Computed values

formula & space group & case & method & remark & result \\
\hline
dissociation of adsorbed AlFI into adsorbed AlF and I on the Al/Co-terminated CoAl(110) surface & - & - & optB88-vdW//rev-vdW-DF2 & the same calculation in rev-vdW-DF2 missed its lab check; a bond is so stretched that an adsorbate may be little more than its pieces & barrier height from the adsorbed reactant to the transition state 0.20 eV \\
N,N'-diisopropylacetamidine adsorbed on bare Cu(111) & - & coverage 0.67 per nm², intact & vdW-DF2 & the same calculation in r2SCAN+rVV10 missed its lab check & ΔE_ads (negative means binding) -0.34 eV \\
bare Ru(0001) & - & methoxo(methyl)bis(methylcyclopentadienyl)hafnium adsorbed, 1.01 nm² cell & optB88-vdW//r2SCAN+rVV10 & not checked against measurements; crowded by its periodic images; the adsorbed molecule has a nearly broken bond & energy of molecular adsorption, with negative values meaning bound -1.74 eV \\
silicon & - & complex formed by substitutional tellurium and a lattice vacancy (Te(Si)–V(Si)), charge -2, atom: Si with 3 Si at 2.35 to 2.37 Å and 1 Te at 2.86 Å, 2.3 Å from the defect & HSE06 ΔSCF on r2SCAN geometries & such values missed their lab check; one k-point can split like atoms by about 0.3 eV; the frozen core may make Si's shifts 10 to 20% too large; less sure, as charge may have moved towards the hole & Si 2p binding energy shift with respect to the pristine bulk -1.01 eV \\
Zn/Si co-substituted wurtzite AlN with cation-site fractions of 8.33% Zn and 8.33% Si & - & stress-free, one quasi-random Al40Zn4Si4N48 cell & LDA & - & c-axis longitudinal speed of sound under open-circuit conditions 10.49 km/s \\
amorphous Si-O-C network in which 9% of the atoms are C and none are H (model stoichiometry Si₄₂C₁₀O₆₄) & - & one Kr atom, at one cell's bottleneck, in a ring of 9 Si and 9 O atoms, centred 2.46 Å from the nearest atom of the undisturbed glass, closest contact Kr to O 2.66 Å, at the transition state & r2SCAN+rVV10 & the glass is a bond-switching model & largest harmonic wavenumber of the guest species with the host immobilized 160 cm-1; 2nd highest guest harmonic frequency in the frozen-host approximation 120 cm-1 \\
Zr2CuGe4 & Cmcm & r2SCAN structure, axes c < a < b & LAK + Boltzmann transport with a constant mean free path & the same calculation in r2SCAN missed its lab check; so anisotropic that a polycrystal's value can lie far from the mean & weak-field ordinary Hall coefficient at 295 K with the magnetic field along the a axis 11.6 ×10⁻¹⁰ m³/C; ordinary Hall effect (OHE) coefficient in a weak b-axis magnetic field at 295 K (negative for electrons) 2.50 ×10⁻¹⁰ m³/C; ordinary Hall coefficient R0 in the low-field limit (T = 295 K, H ∥ c, negative for electrons) 12.6 ×10⁻¹⁰ m³/C; direction-averaged ordinary low-field Hall coefficient RH at 295 K (negative for electrons) 8.90 ×10⁻¹⁰ m³/C \\
acetone adsorbed on bare α-MoO3(010) & - & coverage 0.77 per nm², intact & HSE06-D3//r2SCAN+rVV10 & - & ΔE_ads (negative means binding) -0.43 eV \\
CdTe & F-43m & 90° Shockley partial, Burgers vector 1/6⟨112⟩, line along ⟨110⟩, glide plane (111), lowest core structure found, dipole array with cores 21 Å apart & r2SCAN & not checked against measurements & lowest Voronoi volume change per atom with respect to the bulk, Te core -3.4 %; maximum Voronoi volumetric strain of an atom at the Te core, relative to bulk 3.8 % \\
benzene adsorbed on bare W(110) & - & coverage 0.88 per nm², intact & r2SCAN+rVV10 & - & adsorption-induced deformation energy of the surface 0.28 eV; E_def(adsorbate) 1.89 eV; interaction energy (E_int) of the distorted fragments, adsorbate and surface -5.10 eV; nonlocal vdW term of the adsorption energy -0.69 eV \\
a shorted capacitor of polar (Pca21) Hf0.5Zr0.5O2 (001) between Cu(110) electrodes & - & 8 cation planes thick, ordered alloy, fcc Cu strained to fit the film, abrupt single-domain model, polarization counted from cubic fluorite & LDA on r2SCAN+rVV10 geometries & the same calculation in r2SCAN+rVV10 missed its lab check; includes any change in the interface's bonding & change in electron Schottky barrier height on polarization reversal (P away from minus toward the electrode) -0.08 eV \\
isolated slab with 6 metal-atom layers built from bulk ferroelectric Pca21 ZrO₂ in the (001) orientation & - & polar axis c, with 1 × (O added as a peroxide) on each face per 27 Å² cell, faces named by its polarization as cut & PBEsol on r2SCAN+rVV10 geometries & not checked against measurements; the film left that phase as it relaxed, and what it became depends on the search & surface excess energy per unit area relative to the parent crystal and gaseous O₂ at 0 K, averaged over both sides 1.406 J/m²; energy with respect to the bulk monoclinic (P21/c) phase and isolated O₂ at 0 K 442.6 meV per cation; vacuum-level shift on going from the negatively to the positively polarised face -0.11 eV \\
CpAl(CH₃CH(CH₂)CH₃)(ads) → Al(CH₃CH(CH₂)CH₃)(ads) + Cp(ads) on the Al/Ir-terminated (110) surface of IrAl & - & - & harmonic transition-state theory on optB88-vdW//rev-vdW-DF2 & the same calculation in rev-vdW-DF2 missed its lab check on barriers; the saddle is mainly another motion than the bond's breaking & base-10 logarithm of the forward reaction rate constant in s⁻¹ at 200 °C 5.6; base-10 logarithm of the forward reaction rate constant in s⁻¹ at 300 °C 7.0; base-10 logarithm of the forward reaction rate constant in s⁻¹ at 400 °C 8.0; log10(k_rev/s⁻¹) at 300 °C, per site at unit coverages 6.2 \\
α-quartz silica & P3₂21 & chromium diffusing interstitially, path: the lowest for long-range travel along one line, charge +2 & PBEsol & the supercell may bias an open shell's anisotropy; not checked against measurements & strain derivative of the migration barrier for biaxial strain in the (001) plane (tensile positive) -29 meV/%; smallest signed change in migration barrier per unit tensile strain over all orientations, uniaxial stress along [100] -23 meV/%; (∂Em/∂ε)_max over orientations, uniaxial stress along [100], tension positive -7 meV/% \\
gallium nitride & - & complex formed by interstitial nitrogen and interstitial nitrogen (Nᵢ–Nᵢ), charge +1, spin 1/2, about C1 symmetry, nucleus: Ga with 4 N at 1.91 to 1.96 Å, 2.45 Å from the atom with the most spin & r2SCAN on HSE06 geometries & the isotropic part lacks core polarization; in a test radical the isotropic part was over 25% off the all-electron value & ⁶⁹Ga isotropic hyperfine coupling 44.0 MHz; dipolar hyperfine coupling T(⁶⁹Ga) (A∥ = A_iso + 2T) 3.10 MHz \\
titanium & P6₃/mmc & in tension along [0001], other stresses relaxed & r2SCAN & in r2SCAN the structure is unstable, or nearly so, even before it's strained & volume change at 15% tensile strain 6.1 %; volume change at 17.5% tensile strain 6.5 %; volume change at 20% tensile strain 7.2 %; volume change at 22.5% tensile strain 8.0 %; volume change at 25% tensile strain 9.3 %; volume change at 27.5% tensile strain 10.6 % \\